crystal & symmetry & theory & bulk modulus [GPa] \\
\hline
CdAu2Al & P4/mmm & HSE & 110 \\
Be2SrAs2 & P-3m1 & SOGGA & 72 \\